First-principles data

Task: estimate the HSE06 hybrid DFT result for MgGdPtGe2 (space group I-4m2).
Answer: transverse speed of sound in a polycrystal 2.536 km/s and elastic Debye temperature 315.4 K

Q: What does r2SCAN meta-GGA give for CdB (space group R-3m)?
A: The resistivity times mean free path, ρλ (in the basal plane) is 8.778 10⁻¹⁶ Ω m² and the resistivity times mean free path, ρλ (along c) is 10.18 10⁻¹⁶ Ω m².

Q: What does PET-OMat-S (machine-learned potential) give for W5Al (space group Cmmm)?
A: The energy of formation is 0.0 eV/atom.

Q: What does SG4 give for La2CdPbO4Br2 (space group Amm2) (remark: doubtful)?
A: The hole mass (harmonic mean over directions) is 1.707 m_e.